Crystal; System; Theory; Remark; Result
gaseous YCl3(CO)⁺; doublet, cation of: carbonyltrichloroyttrium; ωB97X-D3(BJ); -; "ZPE correction 0.274 eV; lowest harmonic vibrational wavenumber 14 1/cm; highest vibrational frequency in the harmonic approximation 2355 1/cm"
gaseous SiI3⁺; singlet, cation of: triiodosilyl radical; ωB97X-D3(BJ); -; ZPE correction 0.100 eV
gaseous [(AlH3)2]⁻; doublet, rearranged, anion of: aluminium trihydride dimer; ωB97X-D3(BJ); -; "ZPE correction 1.082 eV; lowest harmonic vibrational wavenumber 15 1/cm; highest vibrational frequency in the harmonic approximation 1859 1/cm"
gaseous Ge(NMe2)⁻; triplet, anion of: (dimethylamido)germanium; ωB97X-D3(BJ); a ground state's spin is unsure; ZPE correction 2.187 eV
gaseous GeBrI⁺; doublet, cation of: bromoiodogermylene; ωB97X-D3(BJ); -; ZPE correction 0.043 eV
gaseous Co(SiH3)(CO)4⁻; doublet, anion of: tetracarbonyl(silyl)cobalt; ωB97X-D3(BJ); -; ZPE correction 1.530 eV
gaseous SiF2(NHtBu)⁻; singlet, anion of: (tert-butylamido)difluorosilicon; ωB97X-D3(BJ); -; ZPE correction 3.906 eV
gaseous Ru(chd)(CO)⁻; doublet, anion of: carbonyl(1,3-cyclohexadiene)ruthenium; ωB97X-D3(BJ); -; ZPE correction 3.568 eV
gaseous ZnI; name: zinc monoiodide; ωB97X-D3(BJ); -; "ZPE correction 0.015 eV; harmonic vibrational frequency 235 1/cm"
gaseous Pt(MeCp)⁻; singlet, rearranged, anion of: (methylcyclopentadienyl)platinum; ωB97X-D3(BJ); -; ZPE correction 2.979 eV
gaseous SbF5; name: antimony pentafluoride; ωB97X-D3(BJ); -; "ZPE correction 0.315 eV; lowest harmonic vibrational wavenumber 96 1/cm; highest vibrational frequency in the harmonic approximation 731 1/cm"
gaseous Sn(CH2Ph)Cl3⁻; doublet, anion of: (benzyl)trichlorotin; ωB97X-D3(BJ); -; ZPE correction 3.312 eV